Relaxed structures from a DFT study of one impact of a neutral 25 eV He atom on bare W(100); incident along the normal, on a line that passes 1.81 Å from W at the top and 1.89 Å from W at the top

They can include metastable forms, forms that only their symmetry keeps from distorting, and reference structures, such as a clean host or a free molecule. Many lattices were held, and may come from another functional. Learned potentials proposed many of the starting structures, and made any amorphous part.

A slab after an impact (64 W atoms), relaxed in r2SCAN with the first 8 atoms held:
64
Lattice="0 8.9415 0 -8.9415 -4.4708 0 0 0 25.1" pbc="T T F"
W -4.471 -2.235 2
W -6.706 0 2
W -2.235 0 2
W -4.471 2.235 2
W 0 2.235 2
W -6.706 4.471 2
W -2.235 4.471 2
W 0 6.706 2
W -6.705 -2.237 3.385
W -4.469 0 3.388
W -6.704 2.233 3.384
W -2.231 2.234 3.386
W -8.938 4.466 3.387
W -4.469 4.468 3.387
W -0.001 4.473 3.388
W -2.235 6.707 3.385
W -8.938 -2.235 5.035
W -4.471 -2.234 5.036
W -6.706 0.001 5.031
W -2.239 -0.005 5.034
W -4.467 2.235 5.037
W -6.705 4.471 5.034
W -2.232 4.473 5.032
W 0.001 6.703 5.043
W -6.707 -2.233 6.575
W -8.94 0.001 6.584
W -4.469 0 6.59
W 0 0.002 6.58
W -6.706 2.237 6.569
W -2.235 2.238 6.581
W -4.468 4.474 6.58
W -2.237 6.708 6.573
W -8.939 -2.235 8.186
W -4.474 -2.235 8.182
W -6.696 0.009 8.18
W -2.233 0.003 8.183
W -8.94 2.238 8.191
W -4.459 2.236 8.189
W -6.705 4.469 8.172
W -2.239 4.475 8.172
W -6.701 -2.222 9.734
W -6.699 2.239 9.725
W -2.248 2.222 9.748
W -8.92 4.475 9.74
W -2.257 6.727 9.727
W -4.459 0.005 9.785
W -4.468 4.458 9.76
W -0.006 4.474 9.753
W -0.011 2.255 11.348
W -6.685 4.49 11.32
W -2.29 4.484 11.327
W -0.005 6.716 11.345
W -6.662 0.023 11.359
W -2.191 0.011 11.388
W -4.481 2.244 11.393
W -4.47 6.676 11.372
W -6.881 -2.097 12.816
W -4.341 -0.214 12.797
W -6.869 2.235 12.761
W -2.208 2.396 12.81
W -8.726 4.484 12.767
W -2.223 6.616 12.838
W -8.872 -0.007 12.915
W -2.063 4.489 14.167
